Computed values

| compound | case | theory | remark | binding energy E_b of the indium 3d5/2 level with respect to the vacuum level of the surface without adsorbates (calibrated to one measured line) [eV] |
|---|---|---|---|---|
| InGaZnO4 (amorphous, 6.9 surface OH per nm²) | surface In atom (bonded to 5 O, and to Cl of the adsorbate; 1.2 Å below the adsorbate-free surface's top heavy atom) beside reacted TaCl5 (split into Cl4Ta (on In and O) and Cl (on Ga)), coverage 0.86 per nm² | PBEsol ΔSCF on r2SCAN+rVV10 geometries | its lab check passed, but had no case like this; one small patch, and a learned potential made the glass; the surface is metastable, as it has a lower form; its calibration, in a metal, may not carry over; other products may be lower | 449.37 |
| hydroxylated bixbyite In2O3(111) substrate with 3.4 × 10¹⁴ bridging OH groups/cm² | surface In atom (bonded to 5 O; 1.5 Å below the adsorbate-free surface's top heavy atom) beside the adsorbed product of the step O-H* + HfCl4 → O-HfCl3* + HCl, coverage 0.56 per nm² | HSE06 ΔSCF on r2SCAN+rVV10 geometries | its lab check passed, but had no case like this; its calibration, in a metal, may not carry over; the product may have lower forms | 448.80 |